1. (001)-oriented m-Hf0.5Zr0.5O2 (P21/c) between two iridium (110) electrodes shorted to each other, 8 cation planes thick, ordered alloy, clamped to the polar phase's lattice, twofold axis a along the polar phase's long axis, fcc Ir strained to fit the film, abrupt single-domain model, planes counted from an interface, mean of both sides: r2SCAN+rVV10 (remark: not checked against measurements) average Bader charge of the cations in cation plane 1 2.53 e, average Bader charge of the cations in cation plane 2 2.66 e, average Bader charge of the cations in cation plane 3 2.66 e, average Bader charge of the cations in cation plane 4 2.66 e
2. short-circuited Ru/wz-AlN/Ru heterostructure with all layers (0001)-oriented, 8 cation planes thick, hcp Ru strained to fit the film, abrupt single-domain model, with 2/3 N added for each outermost cation at its top interface, polarized away from the top interface, planes counted from the interface that the polarization points away from: r2SCAN+rVV10 (remark: not checked against measurements) average Bader charge of the cations in cation plane 1 2.39 e, average Bader charge of the cations in cation plane 2 2.39 e, average Bader charge of the cations in cation plane 3 2.40 e, average Bader charge of the cations in cation plane 4 2.40 e, average Bader charge of the cations in cation plane 5 2.40 e, average Bader charge of the cations in cation plane 6 2.40 e
3. shorted metal/ferroelectric/metal capacitor with a tetragonal BaTiO3 (001) film (space group P4mm) between a SrO-ended SrRuO3(001) bottom contact and an Ir(001) top contact, 17 cation planes thick, ending in TiO2, cubic perovskite SrRuO3 and fcc Ir strained to fit the film, abrupt single-domain model, polarized away from the top interface, reached by spontaneous reversal from the opposite polarity, planes counted from the interface that the polarization points away from: r2SCAN+rVV10 (remark: not checked against measurements) average Bader charge of the cations in cation plane 1 2.13 e, average Bader charge of the cations in cation plane 2 1.57 e, average Bader charge of the cations in cation plane 3 2.29 e, average Bader charge of the cations in cation plane 4 1.56 e, average Bader charge of the cations in cation plane 5 2.29 e, average Bader charge of the cations in cation plane 6 1.56 e
4. a shorted capacitor of polar (Pca21) ZrO2 (001) between Ti-ended TiC(111) electrodes, 8 cation planes thick, rock-salt TiC strained to fit the film, abrupt single-domain model, polarization counted from cubic fluorite, planes counted from the interface that the polarization points away from: r2SCAN+rVV10 (remark: not checked against measurements; the film became distorted at an interface) average Bader charge of the cations in cation plane 1 2.24 e, average Bader charge of the cations in cation plane 2 2.67 e, average Bader charge of the cations in cation plane 3 2.68 e, average Bader charge of the cations in cation plane 4 2.68 e, average Bader charge of the cations in cation plane 5 2.68 e, average Bader charge of the cations in cation plane 6 2.64 e
5. RuAl/Hf0.5Zr0.5O2/RuAl capacitor (polar Pca2_1 (001) film, (110) electrodes, short-circuited), 8 cation planes thick, ordered alloy, CsCl-type RuAl strained to fit the film, abrupt single-domain model, polarization counted from cubic fluorite, with 1/2 O removed and 1/2 N added for each outermost cation at its top interface, polarized away from the top interface, planes counted from the interface that the polarization points away from: r2SCAN+rVV10 (remark: not checked against measurements) average Bader charge of the cations in cation plane 1 2.48 e, average Bader charge of the cations in cation plane 2 2.67 e, average Bader charge of the cations in cation plane 3 2.67 e, average Bader charge of the cations in cation plane 4 2.67 e, average Bader charge of the cations in cation plane 5 2.67 e, average Bader charge of the cations in cation plane 6 2.67 e
6. shorted SrRuO3(001)/PbTiO3(001)/SrRuO3(001) MFM stack (tetragonal P4mm ferroelectric, RuO2 electrode termination), 17 cation planes thick, PbO-terminated, cubic perovskite SrRuO3 electrodes strained to the film, abrupt single-domain model, with La replacing all outermost cations at the top interface, P pointing away from the top interface, planes counted from the top interface: r2SCAN+rVV10 (remark: not checked against measurements) average Bader charge of the cations in cation plane 1 2.16 e, average Bader charge of the cations in cation plane 2 2.31 e, average Bader charge of the cations in cation plane 3 1.43 e, average Bader charge of the cations in cation plane 4 2.30 e, average Bader charge of the cations in cation plane 5 1.43 e, average Bader charge of the cations in cation plane 6 2.30 e